Calculated properties

Task: estimate the DFT (LDA) result for HfSnS2Se2 (Pm) (remark: doubtful: it includes the strain energy of another functional's geometry).
Answer: formation energy -0.91 eV/atom